Simulation summary

According to rev-vdW-DF2, Ru(cyclo[CCHCHCHCH]) adsorbed on Ru(10-11) has a shortest bond from adsorbate Ru to surface Ru of 2.37 Å, a shortest bond from adsorbate C to surface Ru of 2.15 Å, a Ru-C bond length within the adsorbate of 2.01 Å and a longest C-C bond length within the adsorbate of 1.48 Å.